Calculated properties

compound; space group; system; theory; remark; result
B6P; R-3m; -; DFT-PBE; -; V/N 8.8 Å^3/atom
bcc potassium metal; -; neutral monovacancy, 32-atom cell; DFT-PBEsol; -; "mean radial shift ⟨Δr⟩ of the defect's first neighbours (negative if inward) -0.241 Å; maximum atomic displacement in the host lattice 0.241 Å"
TiPtSe3Te; -; I-for-Te substitution in a sheet, 1 in 6; DFT-r2SCAN; -; density of states N(E) averaged over approximately EF ± 0.4 eV 0.175 states/eV per atom
K2AgNbS4; Fddd, #70; -; MS2; doubtful; electron effective mass m* 1.67 m₀